First-principles data

At the transition-state theory on r2SCAN+rVV10 level, the reaction Sr-O + NH3 → Sr-NH2 + H-O of one molecule with one Sr-O bond in amorphous SrTiO3 network (one reaction site selected for a low transition state, bond length 2.54 Å, 6 O on the attacked Sr, 1 Ti and 3 Sr on the leaving O, angles to that bond at O of 98°, 109° and 133°) (remark: not checked against measurements; a learned potential made the glass; other bonds change too; the attacked bond doesn't fully break; no tunnelling or back reaction) shows a log10 of the attempt frequency in s⁻¹ at 25 °C, including the zero-point energy factor of 15.1, a log10 of the attempt frequency in s⁻¹ at 400 °C, including the zero-point energy factor of 13.9 and a log10 of the attempt frequency in s⁻¹ at 900 °C, including the zero-point energy factor of 13.5.

At the transition-state theory on r2SCAN+rVV10 level, the reaction B-N + H2S → B-SH + H-N of one molecule with one B-N bond in sp²-bonded a-BN (attack at the B of one BN3 unit, 1.51 Å bond taken as typical, leaving N shared by 3 B at 102° and 125° to this bond) (remark: not checked against measurements; the glass is a bond-switching model; the highest of 3 saddles; rough, as the saddle's unstable mode wasn't resolved; a higher saddle may lie on the way; no tunnelling or back reaction) shows a log10 of the attempt frequency in s⁻¹ at 25 °C, including the zero-point energy factor of 11.6, a base-10 logarithm of the unimolecular rate constant in s⁻¹ for reaction of the pre-reactive complex at 400 °C of -10.7, a log10 of the number of reactions per bond per second at 400 °C when equilibrated with the gas at 1 bar of -18.3, a log10 of the attempt frequency in s⁻¹ at 400 °C, including the zero-point energy factor of 12.0, a base-10 logarithm of the unimolecular rate constant in s⁻¹ for reaction of the pre-reactive complex at 900 °C of -0.9 and a log10 of the number of reactions per bond per second at 900 °C when equilibrated with the gas at 1 bar of -8.5.

At the transition-state theory on r2SCAN+rVV10 level, the reaction Ta-N + H2 → Ta-H + H-N of one molecule with one Ta-N bond in amorphous Ta3N5 network (for a single typical 2.15 Å bond, target Ta 6-fold coordinated by N, leaving N 4-fold by Ta at 77°, 103° and 163° to the bond) (remark: not checked against measurements; a learned potential made the glass; other bonds change too; the attacked bond doesn't fully break; no tunnelling or back reaction) shows a log10 of the attempt frequency in s⁻¹ at 25 °C, including the zero-point energy factor of 13.6, a log10 of the attempt frequency in s⁻¹ at 400 °C, including the zero-point energy factor of 13.2 and a log10 of the attempt frequency in s⁻¹ at 900 °C, including the zero-point energy factor of 13.0.

According to transition-state theory on r2SCAN+rVV10, the reaction P=O + H2 → P(H)-OH of one molecule with one P=O bond in BPSG with an atomic ratio B:P:Si = 3:2:14 (modeled as Si28B6P4O75) (at one 1.46 Å bond picked as typical, with the attacked P bonded to 4 O, and the double bond's O to 1 P) (remark: not checked against measurements; the glass is a bond-switching model; no tunnelling or back reaction) has a log10 of the attempt frequency in s⁻¹ at 25 °C, including the zero-point energy factor of 11.0, a base-10 logarithm of the unimolecular rate constant in s⁻¹ for reaction of the pre-reactive complex at 400 °C of -5.8, a log10 of the number of reactions per bond per second at 400 °C when equilibrated with the gas at 1 bar of -9.8, a log10 of the attempt frequency in s⁻¹ at 400 °C, including the zero-point energy factor of 10.8, a base-10 logarithm of the unimolecular rate constant in s⁻¹ for reaction of the pre-reactive complex at 900 °C of 1.1 and a log10 of the number of reactions per bond per second at 900 °C when equilibrated with the gas at 1 bar of -2.9.

At the transition-state theory on r2SCAN+rVV10 level, the reaction Si-N + HBr → Si-Br + H-N of one molecule with one Si-N bond in amorphous Si4O5N2 network (one representative scissile bond of 1.73 Å making angles of 123° and 125° at N, first shells: 2 O and 2 N around the attacked Si, 3 Si around the leaving N) (remark: not checked against measurements; a learned potential made the glass; rough, as the saddle's unstable mode wasn't resolved; the attacked bond doesn't fully break; no tunnelling or back reaction) shows a log10 of the attempt frequency in s⁻¹ at 25 °C, including the zero-point energy factor of 12.8, a base-10 logarithm of the unimolecular rate constant in s⁻¹ for reaction of the pre-reactive complex at 400 °C of 8.2, a log10 of the number of reactions per bond per second at 400 °C when equilibrated with the gas at 1 bar of -6.6, a log10 of the attempt frequency in s⁻¹ at 400 °C, including the zero-point energy factor of 12.5, a base-10 logarithm of the unimolecular rate constant in s⁻¹ for reaction of the pre-reactive complex at 900 °C of 9.9 and a log10 of the number of reactions per bond per second at 900 °C when equilibrated with the gas at 1 bar of -1.8.

According to transition-state theory on r2SCAN+rVV10, the reaction Zn-O + NH3 → Zn-NH2 + H-O of one molecule with one Zn-O bond in amorphous InGaZnO4 network (representative site with a 1.97 Å Zn–O bond, target Zn bound to 5 O, leaving O bound to 1 Ga, 1 Zn and 1 In inclined at 99° and 126° to the bond) (remark: not checked against measurements; a learned potential made the glass; other bonds change too; includes the molecule's move from another atom, where it may react more easily; the attacked bond doesn't fully break; no tunnelling or back reaction) has a log10 of the attempt frequency in s⁻¹ at 25 °C, including the zero-point energy factor of 14.3, a log10 of the attempt frequency in s⁻¹ at 400 °C, including the zero-point energy factor of 13.7 and a log10 of the attempt frequency in s⁻¹ at 900 °C, including the zero-point energy factor of 13.5.

According to transition-state theory on r2SCAN+rVV10, the reaction Na-O + H2 → Na-H + H-O of one molecule with one Na-O bond in amorphous Na2Si2O5 (at one 2.34 Å bond picked for a low transition state and for a low product, with the attacked Na bonded to 4 O, and the leaving O to 1 Si and 3 Na at angles of 101°, 104° and 135° to the bond) (remark: not checked against measurements; a learned potential made the glass; other bonds change too; the attacked bond doesn't fully break; no tunnelling or back reaction) has a log10 of the attempt frequency in s⁻¹ at 25 °C, including the zero-point energy factor of 11.5, a log10 of the attempt frequency in s⁻¹ at 400 °C, including the zero-point energy factor of 11.7 and a log10 of the attempt frequency in s⁻¹ at 900 °C, including the zero-point energy factor of 11.7.